Calculated properties

r2SCAN meta-GGA predicts that GdZnPO (R-3m) has a rms displacement along one axis at 298 K (Gd) of 0.068 Å, a rms displacement along one axis at 298 K (Zn) of 0.092 Å, a rms displacement along one axis at 298 K (P) of 0.078 Å and a rms displacement along one axis at 298 K (O) of 0.078 Å.

r2SCAN+U predicts that Gd3MoO7 (P2_12_12_1) has a rms displacement along one axis at 298 K (Gd) of 0.070 Å, a rms displacement along one axis at 298 K (Mo) of 0.059 Å and a rms displacement along one axis at 298 K (O) of 0.088 Å.